Computed values

Al3 Ga1 O8 Zn2 [R-3m], +1.2% isotropic strain within the (0001) plane by PET-MAD-S 1.6 (machine-learned potential) -> energy relative to the unstrained cell 3.439 meV/atom, mean in-plane stress, positive in tension 4.684 GPa